DFT results

Compound & Symmetry & Method & Result \\
\hline
Li₆WO₆ & R3̄ & r2SCAN & electron mass (in the ab plane) 2.6 m_e; electron mass (along c) 1.5 m_e \\
Y₃Si₅ON₉ & Pbcm & r2SCAN & electron mass (along c) 0.93 m_e; electron mass (along b) 1.1 m_e; electron mass (along a) 1.1 m_e \\
K2SrFeO4 & I-4 & r2SCAN+U & electron mass (in the ab plane) 26 m_e; electron mass (along c) 29 m_e \\
Cs₃Ti₂Cl₉ & P6₃/mmc & r2SCAN+U+rVV10 & electron mass (in the ab plane) 40 m_e \\
KLiHgSe₂ & C2/m & r2SCAN+rVV10 & electron mass (along b) 0.12 m_e; electron mass (along [101]) 0.19 m_e; electron mass (at 20° from [10−1]) 0.44 m_e \\
Rb₂SrCd₂S₄ & C2/m & r2SCAN+rVV10 & electron mass (along b) 0.27 m_e; electron mass (along a) 0.31 m_e; electron mass (normal to the ab plane) 0.37 m_e \\
KBaSbS₄ & P2₁/m & r2SCAN+rVV10 & electron mass (along b) 0.44 m_e; electron mass (at 8° from c) 0.58 m_e; electron mass (at 8° from the normal to the bc plane) 1.1 m_e \\
CsGaHP₃O₁₀ & C2 & r2SCAN & electron mass (at 2° from [10−1]) 0.46 m_e; electron mass (along b) 0.52 m_e; electron mass (at 24° from the normal to the ab plane) 0.53 m_e \\
strontium germanate (SrGeO₃) & P2₁2₁2₁ & r2SCAN & electron mass (along c) 0.41 m_e; electron mass (along a) 0.43 m_e; electron mass (along b) 0.44 m_e \\
BaSr5As4 & C2/m & r2SCAN+rVV10 & electron mass (along a) 0.40 m_e; electron mass (along b) 0.51 m_e; electron mass (along c) 0.77 m_e \\
LiBaBS3 & P21/c & r2SCAN & electron mass (at 10° from the normal to the ab plane) 0.62 m_e; electron mass (along b) 0.77 m_e; electron mass (at 10° from a) 1.2 m_e \\
Cs2Pt & P63/mmc & r2SCAN & electron mass (in the ab plane) 1.0 m_e; electron mass (along c) 0.28 m_e \\
RbCaScBr₆ & P3̄1c & r2SCAN+rVV10 & electron mass (in the ab plane) 33 m_e; electron mass (along c) 30 m_e \\
KLiZn2O3 & P42/mnm & r2SCAN & electron mass (in the ab plane) 0.38 m_e; electron mass (along c) 0.34 m_e \\
clinopyroxene MgGeO3 & C2/c & r2SCAN & electron mass (at 5° from c) 0.37 m_e; electron mass (at 5° from the normal to the bc plane) 0.39 m_e; electron mass (along b) 0.41 m_e \\
Sr₂Ag₂US₆ & C2/m & r2SCAN+rVV10 & electron mass (along c) 15 m_e \\
BeSnAsP & I212121 & r2SCAN & electron mass (along b) 0.24 m_e; electron mass (along a) 0.25 m_e; electron mass (along c) 1.7 m_e \\
KPaBr₅ & C2/c & r2SCAN+rVV10 & electron mass (along c) 7.0 m_e \\
PuIClF & R3m & r2SCAN+rVV10 & electron mass (in the ab plane) 32 m_e \\
K2NaRhH6 & P-3m1 & r2SCAN & electron mass (in the ab plane) 0.81 m_e; electron mass (along c) 0.80 m_e \\
LiAu(IO₃)₄ & P1̄ & r2SCAN+rVV10 & electron mass (at 8° from c) 2.4 m_e; electron mass (at 5° from the normal to the ac plane) 6.2 m_e; electron mass (at 7° from a) 11 m_e \\
Gd₃VO₇ & C222₁ & r2SCAN & electron mass (along c) 1.1 m_e; electron mass (along b) 2.7 m_e; electron mass (along a) 4.8 m_e \\
Ca₉Y₃Co₄O₂₄ & P1 & r2SCAN+U & electron mass (along [1−10]) 3.4 m_e \\
Ba3PdSn2O9 & P-3m1 & r2SCAN & electron mass (in the ab plane) 0.44 m_e; electron mass (along c) 0.53 m_e \\
Rb₃HgCl₅ & I4/mcm & r2SCAN+rVV10 & electron mass (in the ab plane) 0.86 m_e; electron mass (along c) 0.80 m_e \\
LaPS₄ & I4₁/acd & r2SCAN+rVV10 & electron mass (in the ab plane) 3.3 m_e; electron mass (along c) 4.1 m_e \\
CsLi₂Br₃ & Pbcn & r2SCAN+rVV10 & electron mass (along b) 0.36 m_e; electron mass (along a) 0.36 m_e; electron mass (along c) 0.38 m_e \\
Na₄Cr₃VSe₈ & R3̄m & r2SCAN & electron mass (in the ab plane) 0.80 m_e; electron mass (along c) 27 m_e \\
C₂₄H₃₀N₄NiO₂ & P1̄ & r2SCAN+rVV10 & electron mass (at 12° from the normal to the ab plane) 24 m_e; electron mass (at 5° from the normal to the ac plane) 47 m_e \\
Li₂Cr(AsO₄)(CO₃) & P2₁/m & r2SCAN+U & electron mass (along b) 0.41 m_e; electron mass (at 14° from [101]) 8.9 m_e; electron mass (at 15° from [10−1]) 16 m_e \\
PtTiS4 & P2/m & r2SCAN+rVV10 & electron mass (normal to the bc plane) 0.42 m_e; electron mass (along b) 0.88 m_e; electron mass (along c) 3.7 m_e \\
CsKPaF₆ & P3̄1c & r2SCAN & electron mass (in the ab plane) 0.85 m_e; electron mass (along c) 0.73 m_e \\